{"compound": "1T-SnSe2", "space_group": "P-3m1", "expt.": "formation enthalpy = -124.7 kJ/mol (298 K)", "method": "optB88-vdW", "E_f [eV/atom]": -0.3}
{"compound": "orthorhombic Cu₄Ge₂Se₃S₃", "space_group": "Pmm2, No. 25", "system": "ordered Pmm2 structure with 56% unlike-atom pairs", "method": "HSE06", "remark": "doubtful", "calculated band gap Eg [eV]": 0.3}
{"compound": "cubic Ta-Ru compound Ta₃Ru", "space_group": "Pm3̄n, No. 223", "method": "HSE06", "DOS within ~0.2 eV of EF [states/eV per atom]": 0.470}
{"compound": "orthorhombic AlB₃N₄", "space_group": "Imm2, No. 44", "method": "HSE06@PBE", "calculated Eg^dir [eV]": 4.322}
{"compound": "orthorhombic Nb-Pt-Pd compound Nb₂PtPd₃", "space_group": "Pmm2, No. 25", "system": "-1.5% isotropic strain within the (100) plane", "method": "r²SCAN", "average volume per atom [Å³ per atom]": 15}
{"compound": "monoclinic Mn-Ni compound MnNi₂", "space_group": "P2₁/m, No. 11", "method": "HSE12s", "remark": "doubtful: the cells may be in different spin or electronic states, so their differences needn't come from the stated change", "DOS within ~0.4 eV of EF [states/eV per atom]": 0.322, "spin polarisation in the vicinity of the Fermi level [%]": -23.31, "largest atomic spin magnetic moment [μ_B]": 4.291}
{"compound": "orthorhombic Mg-Ru-Pd-Zn compound Mg₂RuPdZn", "space_group": "Imm2, No. 44", "method": "MACE-MPA-0 (machine-learned potential)", "remark": "doubtful: it relaxed to a cell whose proportions differ from the given one's by over 8%", "lowest zone-center optical phonon frequency (negative if imaginary) [1/cm]": 17.46}
{"compound": "monoclinic Pd₂TeSeS₂", "space_group": "P2₁, No. 4", "method": "AM05", "calculated band gap Eg [eV]": 0.7}
{"compound": "trigonal Fe-Co-Pd compound FeCo₉Pd₂", "space_group": "P3m1, No. 156", "system": "with the lattice vectors of FeCo₉Ni₂", "method": "PET-OMat-S (machine-learned potential)", "compression modulus [GPa]": 185}
{"compound": "Li2HfF6", "space_group": "P-31m", "method": "HSE06", "calculated Eg^dir [eV]": 10.04}
{"compound": "hexagonal barium zinc silicide (BaZn₂Si)", "space_group": "P6₃/mmc, No. 194", "method": "BEEF-vdW", "E_f [eV/atom]": -0.2}
{"compound": "tetragonal gold gallium sulfide (AuGaS₂)", "space_group": "I4̄2d, No. 122", "system": "with the lattice vectors of AgGaS₂", "method": "HSE06", "me* [mₑ]": 0.12}